DFT results

Cr4InNiSe8 in F-43m, no. 216, at 600 K
functional: DFT-r2SCAN
cutoff frequency for 50% of the phonon heat transport: 44 cm^-1
cutoff frequency for 90% of the phonon heat transport: 110 cm^-1

In2Sr2O5 in C2/m, no. 12, hole carriers
functional: r²SCAN + spin-orbit coupling
S (300 K, doping 1e+18 cm⁻³): 680 μV K⁻¹
S (300 K, doping 1e+19 cm⁻³): 482 μV K⁻¹
S (300 K, doping 1e+20 cm⁻³): 286 μV K⁻¹
S (300 K, doping 1e+21 cm⁻³): 114 μV K⁻¹